Calculated properties

The reaction [C4H10O3P]* + Mo(cht)(CO)3 → [C4H10O3P]Mo(cht)(CO)2* + CO (Mo(cht)(CO)3 = tricarbonyl(cycloheptatriene)molybdenum) at a full inhibitor layer of butylphosphonic acid (bound by BuPO3H2 + OH* → PC4H10O3* + H2O; 3.4 per nm²), less one molecule per cell, on OH-terminated amorphous SiO2 (4.1 OH nm⁻²) (surface cell area 1.45 nm², p = 10 Pa) was studied in transition-state theory on r²SCAN+rVV10 (remark: not checked against measurements; an unconfirmed saddle; one patch of a glass that a learned potential made; the slab has a lower form; with estimated vibrations), where its Arrhenius E_a of the reaction from the adsorbed state at 250 °C equals 1.25 eV, its log10 of the forward prefactor in s⁻¹ at 250 °C, with the adsorbed state as the initial state equals 13.2, its log10 of the forward rate constant from the adsorbed state (s⁻¹) at 250 °C equals 1.2, its log10 of the rate constant of the reverse reaction in s⁻¹ at 250 °C equals 9.4 and its log10 of the reaction probability at 250 °C equals -11.7.